DFT results

YPt3Si (#107) by r2SCAN → wavelength (dip in reflectance) 570 nm, reflectance (dip in reflectance) 51 %
Zr10MoBi5 (#97) by r2SCAN → electrons per atom (filled shells, Zr 4d) 3.2, band centre from the Fermi level (filled shells, Zr 4d) -1.63 eV, electrons per atom (filled shells, Mo 4d) 5.3, band centre from the Fermi level (filled shells, Mo 4d) -1.90 eV, electrons per atom (filled shells, Bi 6s) 1.6, band centre from the Fermi level (filled shells, Bi 6s) -11.79 eV
Ta2V3Mo (#166) by r2SCAN → colour CIELAB (L*) 83, colour CIELAB (a*) 1, colour CIELAB (b*) -2, colour CIELAB (C*) 2
ScPdAl (#62) by r2SCAN → shear modulus 31.1 GPa, Young's modulus 85.6 GPa, Poisson ratio 0.38, density 5.62 g/cm³, hydrostatic bulk modulus 115 GPa, universal anisotropy index 2.8